Relaxed structures from a DFT study of Cu(CH3N(CH2)CH2CH(CH3)O) adsorbed on Al/Cu-terminated θ-CuAl2(101)

They can include metastable forms and reference structures, such as a clean host or a free molecule. Learned potentials proposed many of the starting structures, and made any amorphous part.

A slab (Al48C5Cu25H11NO), relaxed in rev-vdW-DF2 with the first 30 atoms held:
91
Lattice="12.0884 0 0 -3.0221 11.6434 0 0 0 25" pbc="T T F"
Al 3.979 2.763 6
Al 10.023 2.763 6
Al 0.957 6.644 6
Al 7.001 6.644 6
Al -2.065 10.525 6
Al 3.979 10.525 6
Cu 0 1.254 6.348
Cu 6.044 1.254 6.348
Cu 3.022 5.135 6.348
Cu 9.066 5.135 6.348
Cu 0 9.016 6.348
Cu 6.044 9.016 6.348
Al 0.957 3.626 6.696
Al 7.001 3.626 6.696
Al 3.979 7.507 6.696
Al 10.023 7.507 6.696
Al 0.957 11.388 6.696
Al 7.001 11.388 6.696
Al 2.065 1.235 7.896
Al 8.11 1.235 7.896
Al -0.957 5.116 7.896
Al 5.088 5.116 7.896
Al 2.065 8.997 7.896
Al 8.11 8.997 7.896
Cu 3.022 3.607 8.244
Cu 9.066 3.607 8.244
Cu 0 7.488 8.244
Cu 6.044 7.488 8.244
Cu 3.022 11.369 8.244
Cu 9.066 11.369 8.244
Al 5.079 2.066 8.614
Al 11.092 2.072 8.577
Al 2.034 5.96 8.601
Al 8.109 5.969 8.612
Al 5.067 9.85 8.589
Al -0.976 9.853 8.586
Al 0.981 3.548 9.699
Al 7.03 11.332 9.736
Al 6.986 3.568 9.76
Al 3.974 7.461 9.779
Al 10.057 7.465 9.796
Al 0.98 11.309 9.788
Cu 3.03 2.039 10.141
Cu 5.995 5.941 10.109
Cu 9.04 2.089 10.217
Cu -0.023 5.963 10.216
Cu 3.028 9.82 10.152
Cu 9.059 9.793 10.155
Al 1.007 8.318 10.37
Al 1.041 0.443 10.49
Al 3.994 4.374 10.516
Al 10.073 4.422 10.451
Al 6.967 8.317 10.472
Al 7.016 0.542 10.551
Al 7.997 5.948 11.54
Al 11.16 1.944 11.551
Al 5.121 2.046 11.697
Al 2.037 5.895 11.651
Al -1.027 9.773 11.731
Al 5.027 9.781 11.68
Cu 0.067 4.244 11.921
Cu 3.095 0.445 12.046
Cu 9.138 0.412 11.978
Cu 6.081 4.324 12.011
Cu 9.065 8.143 12.008
Cu 3.066 8.195 12.093
Al 1.717 2.524 12.317
Al 8.307 3.28 12.388
Al 4.713 6.388 12.355
Al 1.707 10.296 12.369
Al 7.723 10.253 12.359
Al 10.447 6.088 12.714
Cu 0.628 8.075 12.734
O -0.509 6.885 13.888
H 10.257 2.949 14.083
C 9.35 3.572 14.138
N 9.795 4.986 14.402
H 7.777 5.622 14.462
H -0.354 4.305 14.812
H 8.774 3.216 15.014
H 1.607 5.688 15.103
C 8.692 5.729 15.061
H 8.936 6.797 15.139
C -0.429 6.413 15.238
C -1.069 5.019 15.255
C 1.009 6.374 15.723
H 1.458 7.376 15.661
H -1.011 7.108 15.875
H 8.512 5.311 16.068
H 10.779 4.692 16.283
H 1.057 6.037 16.77

A slab (Al48C5Cu25H11NO), relaxed in rev-vdW-DF2 with the first 30 atoms held:
91
Lattice="12.0884 0 0 -3.0221 11.6434 0 0 0 25" pbc="T T F"
Al 3.979 2.763 6
Al 10.023 2.763 6
Al 0.957 6.644 6
Al 7.001 6.644 6
Al -2.065 10.525 6
Al 3.979 10.525 6
Cu 0 1.254 6.348
Cu 6.044 1.254 6.348
Cu 3.022 5.135 6.348
Cu 9.066 5.135 6.348
Cu 0 9.016 6.348
Cu 6.044 9.016 6.348
Al 0.957 3.626 6.696
Al 7.001 3.626 6.696
Al 3.979 7.507 6.696
Al 10.023 7.507 6.696
Al 0.957 11.388 6.696
Al 7.001 11.388 6.696
Al 2.065 1.235 7.896
Al 8.11 1.235 7.896
Al -0.957 5.116 7.896
Al 5.088 5.116 7.896
Al 2.065 8.997 7.896
Al 8.11 8.997 7.896
Cu 3.022 3.607 8.244
Cu 9.066 3.607 8.244
Cu 0 7.488 8.244
Cu 6.044 7.488 8.244
Cu 3.022 11.369 8.244
Cu 9.066 11.369 8.244
Al 5.08 2.092 8.59
Al 11.118 2.085 8.591
Al 2.048 5.959 8.595
Al 8.108 5.975 8.586
Al -0.993 9.837 8.608
Al 5.078 9.846 8.602
Al 0.974 3.565 9.761
Al 7.027 3.571 9.757
Al 3.989 7.448 9.755
Al 10.025 7.458 9.804
Al 0.968 11.338 9.77
Al 7.007 11.318 9.798
Cu 3.037 2.061 10.136
Cu 6.035 5.933 10.14
Cu 3.006 9.807 10.143
Cu 9.071 2.027 10.151
Cu -0.013 5.927 10.153
Cu 9.041 9.824 10.218
Al 1.017 0.546 10.354
Al 6.995 0.515 10.486
Al 10.086 4.334 10.485
Al 3.982 4.399 10.504
Al 0.959 8.253 10.533
Al 7.013 8.296 10.482
Al 8.093 5.81 11.562
Al 11.07 1.948 11.727
Al 5.049 2.023 11.651
Al 2.021 5.881 11.662
Al -0.994 9.793 11.671
Al 5.071 9.79 11.655
Cu 9 0.447 12.028
Cu 0.035 4.28 12.036
Cu 6.061 4.326 12.031
Cu 3.061 8.199 12.038
Cu 3.096 0.454 12.067
Cu 9.084 8.11 12.06
Al 1.711 2.542 12.319
Al 4.69 6.407 12.346
Al 1.707 10.299 12.348
Al 7.701 2.547 12.352
Al -1.354 6.331 12.362
Cu 0.66 0.23 12.73
Al 7.599 10.7 13.09
O 7.943 8.978 13.555
C -2.803 11.451 14.668
H 8.019 6.546 14.751
C 8.222 8.69 14.935
H 10.278 1.491 15.006
H -2.142 10.65 15.022
N 7.851 11.118 15.022
H 9.321 8.62 15.051
H 0.501 0.743 15.171
H 6.507 7.393 15.175
C 7.595 7.369 15.343
C 10.181 0.607 15.651
H 9.113 0.373 15.758
C 7.689 9.86 15.776
H 6.609 9.727 15.956
H 7.787 7.161 16.407
H 10.622 0.827 16.639
H 8.207 9.911 16.753

A slab (Al48C5Cu25H11NO), relaxed in rev-vdW-DF2 with the first 30 atoms held:
91
Lattice="12.0884 0 0 -3.0221 11.6434 0 0 0 25" pbc="T T F"
Al 3.979 2.763 6
Al 10.023 2.763 6
Al 0.957 6.644 6
Al 7.001 6.644 6
Al -2.065 10.525 6
Al 3.979 10.525 6
Cu 0 1.254 6.348
Cu 6.044 1.254 6.348
Cu 3.022 5.135 6.348
Cu 9.066 5.135 6.348
Cu 0 9.016 6.348
Cu 6.044 9.016 6.348
Al 0.957 3.626 6.696
Al 7.001 3.626 6.696
Al 3.979 7.507 6.696
Al 10.023 7.507 6.696
Al 0.957 11.388 6.696
Al 7.001 11.388 6.696
Al 2.065 1.235 7.896
Al 8.11 1.235 7.896
Al -0.957 5.116 7.896
Al 5.088 5.116 7.896
Al 2.065 8.997 7.896
Al 8.11 8.997 7.896
Cu 3.022 3.607 8.244
Cu 9.066 3.607 8.244
Cu 0 7.488 8.244
Cu 6.044 7.488 8.244
Cu 3.022 11.369 8.244
Cu 9.066 11.369 8.244
Al 5.061 2.074 8.577
Al 11.117 2.086 8.586
Al 8.083 5.945 8.6
Al 2.08 5.973 8.615
Al -0.97 9.847 8.602
Al 5.033 9.842 8.566
Al 7.034 3.53 9.716
Al 7.012 11.318 9.75
Al 0.959 11.364 9.741
Al 0.972 3.567 9.758
Al 10.033 7.446 9.777
Al 3.999 7.482 9.774
Cu 2.994 2.031 10.123
Cu 9.064 2.037 10.128
Cu -0.015 5.927 10.145
Cu 9.056 9.809 10.144
Cu 6.026 5.906 10.18
Cu 2.956 9.84 10.238
Al 7.125 8.231 10.337
Al 0.93 0.527 10.48
Al 6.999 0.507 10.507
Al 4.012 4.276 10.48
Al 10.022 4.373 10.512
Al 0.971 8.263 10.498
Al 5.147 9.802 11.444
Al 2.04 5.861 11.583
Al -1.07 9.77 11.641
Al 4.991 1.888 11.721
Al 11.078 2.023 11.66
Al 8.05 5.843 11.693
Cu 6.086 4.162 11.936
Cu 9.13 0.431 12.01
Cu 2.941 0.451 12.007
Cu 0.028 4.314 12.033
Cu 3.177 8.185 12.041
Cu 9.088 8.163 12.09
Al 7.714 2.445 12.346
Al 1.656 2.531 12.344
Al 4.642 6.215 12.269
Al -1.366 6.362 12.349
Al 1.474 10.299 12.354
Al 7.746 10.279 12.357
Cu 6.644 8.044 12.692
O 5.349 6.806 13.81
H 3.894 10.743 13.913
H 1.092 8.423 14.071
N 3.183 8.761 14.119
C 1.786 9.28 14.094
H 5.121 9.582 14.466
C 4.062 9.86 14.549
H 2.649 6.815 14.676
C 3.341 7.601 15.024
H 1.569 9.858 15.016
C 4.767 7.035 15.102
H 4.141 4.977 15.382
H 5.421 7.761 15.615
H 3.835 10.141 15.597
C 4.769 5.729 15.888
H 5.791 5.335 15.957
H 3.033 7.892 16.05
H 4.378 5.881 16.905

A slab (Al48C5Cu25H11NO), relaxed in rev-vdW-DF2 with the first 30 atoms held:
91
Lattice="12.0884 0 0 -3.0221 11.6434 0 0 0 25" pbc="T T F"
Al 3.979 2.763 6
Al 10.023 2.763 6
Al 0.957 6.644 6
Al 7.001 6.644 6
Al -2.065 10.525 6
Al 3.979 10.525 6
Cu 0 1.254 6.348
Cu 6.044 1.254 6.348
Cu 3.022 5.135 6.348
Cu 9.066 5.135 6.348
Cu 0 9.016 6.348
Cu 6.044 9.016 6.348
Al 0.957 3.626 6.696
Al 7.001 3.626 6.696
Al 3.979 7.507 6.696
Al 10.023 7.507 6.696
Al 0.957 11.388 6.696
Al 7.001 11.388 6.696
Al 2.065 1.235 7.896
Al 8.11 1.235 7.896
Al -0.957 5.116 7.896
Al 5.088 5.116 7.896
Al 2.065 8.997 7.896
Al 8.11 8.997 7.896
Cu 3.022 3.607 8.244
Cu 9.066 3.607 8.244
Cu 0 7.488 8.244
Cu 6.044 7.488 8.244
Cu 3.022 11.369 8.244
Cu 9.066 11.369 8.244
Al 5.062 2.077 8.584
Al 11.115 2.082 8.579
Al 8.091 5.949 8.612
Al 2.03 5.962 8.609
Al 5.086 9.848 8.638
Al -0.991 9.862 8.58
Al 0.979 3.567 9.727
Al 6.994 3.563 9.742
Al 10.048 7.475 9.659
Al 3.973 7.455 9.786
Al 0.969 11.327 9.766
Al 7.042 11.368 9.762
Cu 3 2.031 10.131
Cu 9.035 2.048 10.121
Cu 6.002 5.909 10.134
Cu -0.026 5.965 10.207
Cu 3.004 9.812 10.165
Cu 9.088 9.826 10.219
Al 0.903 8.394 10.366
Al 0.989 0.447 10.541
Al 6.994 0.52 10.482
Al 10.033 4.349 10.484
Al 3.945 4.37 10.527
Al 6.888 8.304 10.476
Al 5.031 1.992 11.648
Al 11.072 1.97 11.613
Al 8.01 5.765 11.653
Al 2.019 5.912 11.679
Al 5.014 9.833 11.739
Cu 8.928 8.031 11.784
Cu 3.044 0.429 12.026
Cu 9.046 0.459 12
Cu 0.021 4.249 11.954
Cu 6.02 4.281 12.034
Cu 3.084 8.207 12.098
Al -1.172 9.78 12.165
Al 1.667 2.504 12.313
Al 7.708 2.541 12.328
Al -1.435 6.384 12.293
Al 4.704 6.388 12.345
Al 1.651 10.287 12.349
Al 7.767 10.402 12.315
Cu 0.688 8.037 12.721
O -0.674 6.973 13.834
H 0.097 0.072 13.945
C 8.861 10.657 14.025
H 8.946 8.103 14.135
N -1.967 9.849 14.188
H -0.815 11.544 14.704
C 9.727 8.539 14.787
H 8.249 10.568 14.943
C -1.278 7.482 15.032
C -1.042 10.551 15.114
H 9.353 5.88 15.24
H -0.096 9.998 15.202
H -0.461 7.916 15.634
C 10.197 6.314 15.802
H 9.249 8.76 15.762
H -1.135 5.532 15.945
H -1.513 10.656 16.107
H 9.83 6.637 16.787

A slab (Al48C5Cu25H11NO), relaxed in rev-vdW-DF2 with the first 30 atoms held:
91
Lattice="12.0884 0 0 -3.0221 11.6434 0 0 0 25" pbc="T T F"
Al 3.979 2.763 6
Al 10.023 2.763 6
Al 0.957 6.644 6
Al 7.001 6.644 6
Al -2.065 10.525 6
Al 3.979 10.525 6
Cu 0 1.254 6.348
Cu 6.044 1.254 6.348
Cu 3.022 5.135 6.348
Cu 9.066 5.135 6.348
Cu 0 9.016 6.348
Cu 6.044 9.016 6.348
Al 0.957 3.626 6.696
Al 7.001 3.626 6.696
Al 3.979 7.507 6.696
Al 10.023 7.507 6.696
Al 0.957 11.388 6.696
Al 7.001 11.388 6.696
Al 2.065 1.235 7.896
Al 8.11 1.235 7.896
Al -0.957 5.116 7.896
Al 5.088 5.116 7.896
Al 2.065 8.997 7.896
Al 8.11 8.997 7.896
Cu 3.022 3.607 8.244
Cu 9.066 3.607 8.244
Cu 0 7.488 8.244
Cu 6.044 7.488 8.244
Cu 3.022 11.369 8.244
Cu 9.066 11.369 8.244
Al 5.071 2.083 8.591
Al 11.085 2.073 8.59
Al 2.035 5.954 8.585
Al 8.094 5.973 8.586
Al -0.965 9.833 8.623
Al 5.042 9.839 8.608
Al 7.01 3.602 9.739
Al 4.004 7.448 9.716
Al 0.959 3.556 9.753
Al 10.039 7.437 9.775
Al 0.966 11.347 9.758
Al 7.013 11.325 9.8
Cu 2.993 2.04 10.131
Cu 6.031 5.918 10.136
Cu 9.035 9.786 10.145
Cu 9.054 2.076 10.239
Cu -0.021 5.908 10.15
Al 7.115 0.574 10.282
Cu 2.943 9.865 10.275
Al 0.989 0.466 10.484
Al 3.983 4.404 10.48
Al 10.016 4.379 10.522
Al 0.949 8.222 10.501
Al 7.029 8.213 10.495
Al 11.142 1.99 11.581
Al 4.999 2.084 11.599
Al 5.054 9.718 11.59
Al 2.007 5.815 11.665
Al 8.031 5.835 11.711
Al -1.109 9.749 11.708
Cu 3.057 8.078 11.935
Cu 3.069 0.389 11.998
Cu 0.026 4.285 12.047
Cu 6.042 4.322 12.034
Cu 9.072 8.126 12.049
Cu 9.133 0.331 12.092
Al 1.691 2.498 12.338
Cu 6.214 0.073 12.357
Al 7.63 2.548 12.361
Al -1.37 6.356 12.354
Al 4.703 6.37 12.363
Al 7.708 10.161 12.375
Al 1.374 9.966 12.571
O 8.345 1.588 13.683
H 3.146 9.306 14.421
C 2.336 10.052 14.404
N 2.962 11.426 14.386
H 4.05 0.615 14.539
H 4.923 10.71 14.628
H 5.363 1.77 14.854
C 5.038 0.733 15.007
C 8.029 1.187 15.021
C 4.275 11.478 15.081
H 1.731 9.916 15.32
H 9.984 0.327 15.382
H 7.391 1.973 15.466
C 9.327 1.098 15.815
H 9.854 2.061 15.774
H 4.954 0.524 16.09
H 4.126 11.216 16.148
H 9.133 0.847 16.868
